## SrRh2As2 (space group I4/mmm)
DFT (r2SCAN) results
Drude plasma frequency in the a direction: 4.2 eV
Drude plasma energy ħω_p in the c direction: 4.1 eV

## Ba2Sc2O5 (space group Ima2, No. 46)
DFT (r2SCAN) results
formation energy relative to the convex hull: 33 meV atom⁻¹
cohesive energy: 6.33 eV atom⁻¹
ρ_calc: 5.03 g cm⁻³

## MgSO3·6H2O (space group R3)
r²SCAN+rVV10 results
cv at 298 K: 1.30 kJ/(kg K)

## SnSiO3 (space group R-3, No. 148), mobile holes (h⁺)
r²SCAN + spin-orbit coupling results
thermoelectric power (TEP) at 600 K with doping of 1e+18 per cubic centimetre: 480 μV K⁻¹
thermoelectric power (TEP) at 600 K with doping of 1e+19 per cubic centimetre: 285 μV K⁻¹
thermoelectric power (TEP) at 600 K with doping of 1e+20 per cubic centimetre: 116 μV K⁻¹